Simulation summary

formula, symmetry, case, method, remark, result
CaTi2O4, Cmcm, "Cu_Ca center, 1 out of 6", r2SCAN, -, average DOS within approximately ±0.4 eV of the Fermi level 0.404 states/eV per atom
Nb8Ni, I4/mmm, "(1 1 0) slab, film thickness 20.3 Å", HSE06, doubtful: it includes the strain energy of another functional's geometry, γ_surf 2.6 J m-2
CaPtAs, P-6m2, "Sr_Ca center, 25% Sr doping", r2SCAN, -, average DOS within approximately ±0.4 eV of the Fermi level 0.446 states/eV per atom
Mo5WFe2S8, P1, -, HSE06, "doubtful: the cells may be in different spin or electronic states, so their differences needn't come from the stated change", calculated VBM–CBM gap 1.0 eV
B6As5Sb, Pm, "V_As (q = 0) center (site 4 of 5), 48-atom host supercell", TASK, -, total magnetization of the cell 1.018 μB; highest spin moment of any atom 0.254 μB
RhPdZnAl, P4mm, "(110) surface, 4.3 Å film", BLYP, -, average DOS within approximately ±0.2 eV of the Fermi level 0.357 states/eV per atom
Ag2S3, Fdd2, "(1 0 0) slab, film thickness 9.0 Å", r²SCAN+D4, -, ionization potential (IP) 5.6 eV
Y3PS2, P-3m1, -, PET-OMat-S (machine-learned potential), -, enthalpy of formation -1.9 eV per atom
Ba2Mg6In, C2/m, "(1 0 0) slab, film thickness 21.2 Å", PBEsol, -, γ_surf 0.5 J m-2
In2AlBAs4, Amm2, -, MACE-MPA-0 (machine-learned potential), -, volume 24 A^3/atom
Co2AgCu, I4/mmm, "(1 0 0) slab, film thickness 5.3 Å", vdW-DF, doubtful, average DOS within approximately ±0.2 eV of the Fermi level 1.251 states/eV per atom; spin polarization around the Fermi energy -74.23 %
CaNi4Au8, C2/m, "neutral Au interstitial, 26-atom cell, from the pure elements", PBEsol, doubtful: a label or description may not fit the structure that was computed, energy of formation 2.4 eV
CdSnSiO5, C2/c, "Al_Si center, 1 out of 4", r2SCAN, -, unit-cell parameter a 6.769 Å; lattice parameter b 8.763 Å; lattice parameter c 7.338 Å; average distance from the impurity site to the 4 nearest atoms 1.757 Å; volume change per atom 1.169 %
Mn3Ga, P63/mmc, "(10-10) slab, film thickness 4.4 Å", PBEsol, not the ground state; doubtful, average DOS within approximately ±0.2 eV of the Fermi level 0.811 states/eV per atom; spin polarization around the Fermi energy -46.28 %; highest spin moment of any atom 2.186 μB
MnPd6Ni, P4/mmm, "Cu substituting for Ni, 1 in 4", r2SCAN, -, average DOS within approximately ±0.4 eV of the Fermi level 0.870 states/eV per atom; spin polarization around the Fermi energy -34.29 %; highest spin moment of any atom 4.251 μB
Ba2Ag2NiO2Se2, I4/mmm, "Sb substituting for Se, 1 in 8", HSE06, -, average DOS within approximately ±0.4 eV of the Fermi level 0.092 states/eV per atom; spin polarization around the Fermi energy -0.55 %; highest spin moment of any atom 1.719 μB
CoCu6Al, R-3m, "(11-20) slab, film thickness 8.0 Å", EAM (force field), -, γ_surf 1.5 J m-2
TiFeIrGa, F-43m, -, MACE-MPA-0 (machine-learned potential), -, enthalpy of formation -0.6 eV per atom
CaMgYZn, P4mm, "(1 1 0) slab, film thickness 5.0 Å", HSE12s, doubtful: it includes the strain energy of another functional's geometry, γ_surf 0.8 J m-2
WTi3C4, I4/mmm, -, HSE12s, -, average DOS within approximately ±0.2 eV of the Fermi level 0.228 states/eV per atom
V4W, R-3m, "(11-20) slab, film thickness 8.5 Å", PBEsol, -, average DOS within approximately ±0.2 eV of the Fermi level 1.294 states/eV per atom
TaWAs2, Amm2, -, r2SCAN, -, volume 16 A^3/atom
LaYNiCu, Amm2, "(1 1 0) slab, film thickness 8.5 Å", r²SCAN-L, -, work function φ 2.5 eV
Mg3Ir2RhIn3, P-62m, "(10-10) slab, film thickness 19.9 Å", HISS, -, calculated VBM–CBM gap 0.0 eV